First-principles data

K2MgGeS4 (C2, monoclinic), (100) surface plane, 3.5 Å film by WC → EA 2.96 eV
ordered MgS0.5Se0.5 (Pmmn, orthorhombic), (010) surface plane, 5.3 Å film by LDA → EA 3.06 eV
BaSrSi (F-43m, cubic), (110) surface plane, 5.5 Å film by LDA → EA 1.20 eV
Al2AsBi (I-42d), (110) surface, 6.4 Å film by MS0 → EA 4.80 eV
hexagonal YH3O3 (P6_3/m, hexagonal), (0001) surface plane, 8.7 Å film by LDA → EA 1.83 eV
Rb2SnZn2Te4 (C2/m, monoclinic), (010) surface plane, 6.7 Å film by PBEsol → EA 2.11 eV
MgSnN2 (Pna21), (100) surface, 14.8 Å film by LDA → EA 4.42 eV
RbCaCl3 (P4/mbm, tetragonal), (101) surface plane, 8.7 Å film by PBEsol → EA 2.24 eV
Rb2CaZn2Se4 (C2/m, monoclinic), (010) surface plane, 6.2 Å film by r2SCAN → EA 2.61 eV
CaO2 (C2/c, monoclinic), (010) surface plane, 7.1 Å film by PBEsol → EA 1.50 eV
SrMgGe (Pnma), (100) surface, 7.8 Å film by SCAN → EA 3.33 eV
SrS3 (P-421m), (100) surface, 10.0 Å film by mBEEF → EA 3.83 eV
WMoS3Se (P2/m, monoclinic), two-dimensional crystal, 1 layer by HSE06+D3 (remark: doubtful) → EA 3.63 eV
Li2TlCl3, slab cut parallel to the (010) plane, about 8 Å thick (on the ordered crystal's own axes), with Rb for the outermost Tl by r2SCAN → EA 1.49 eV
Cu2FeAlO4 (P-3m1, trigonal), (11-20) surface plane, 5.6 Å film by HSE06 → EA 3.74 eV
InAlS3, P at the S position (site 1 of 3) in a sheet, 1 in 24 by LDA (remark: doubtful) → EA 5.97 eV
ordered Mg0.5Cd0.5O (Pmmn, orthorhombic), (010) surface plane, 6.7 Å film by HSEsol → EA 3.12 eV
ordered Si0.5Ge0.5 (Fmmm, orthorhombic), (001) surface plane, 14.6 Å film, hydrogen-capped by HSEsol → EA 3.63 eV
EuZnSbF, (100) film, about 8 Å thick, with As for the outermost Sb by HSE06 → EA 1.94 eV
BeAg2SnTe4 (I-42m, tetragonal), (100) surface plane, 12.1 Å film by SOGGA → EA 4.32 eV
ordered Cd0.4Zn0.6Se (R3m, rhombohedral), (11-20) surface plane, 4.1 Å film by r2SCAN → EA 3.47 eV
MgZn2S3 (Imm2, orthorhombic), (010) surface plane, 5.8 Å film by PBEsol → EA 3.96 eV
Li4BaBi2 (R-3m, rhombohedral), (10-10) surface plane, 7.0 Å film by PBEsol (remark: doubtful: the cells may differ in a second way, such as a distortion that only some of them made, so their differences needn't come from the stated change) → EA 3.00 eV
SrMg3SnN4 (Cm, monoclinic), (010) surface plane, 6.9 Å film by WC → EA 3.35 eV